First-principles data

low-density amorphous InGaZnO4 (5.53 g/cm³), Zn atom (bonded to 3 O; to 4 O without the defect; 1.69 Å from the defect) at an O vacancy holding one H (charge -1; as H on metal; the missing O was bonded to 2 In and 1 Zn; nearest metals Zn at 1.7 Å, In at 1.7 Å, In at 2.3 Å, Zn at 3.2 Å and In at 3.3 Å) by HSE06 on r²SCAN geometries (remark: such values missed their lab check; a learned potential made the glass; metals trap two of the electrons, and in HSE06 such forms are almost never as stable as charge +1; the sign means little, as η is near 1) → ⁶⁷Zn NMR quadrupolar coupling parameter C_Q 10.7 MHz